Mobile holes (h⁺) in Al₂GeTe₄ [No. 82] was studied in HSE06 + SOC, where its Seebeck coefficient at 900 K (doping 1e+18 per cm³) equals 392 μV/K, its Seebeck coefficient at 900 K (doping 1e+19 per cm³) equals 482 μV/K, its Seebeck coefficient at 900 K (doping 1e+20 per cm³) equals 291 μV/K and its Seebeck coefficient at 900 K (doping 1e+21 per cm³) equals 101 μV/K.
Within r²SCAN + SOC, mobile holes (h⁺) in Ca₆TeSe₅ [No. 12] is found to have a Seebeck coefficient at 900 K (doping 1e+18 per cm³) of 632 μV/K, a Seebeck coefficient at 900 K (doping 1e+19 per cm³) of 435 μV/K, a Seebeck coefficient at 900 K (doping 1e+20 per cm³) of 243 μV/K and a Seebeck coefficient at 900 K (doping 1e+21 per cm³) of 88 μV/K.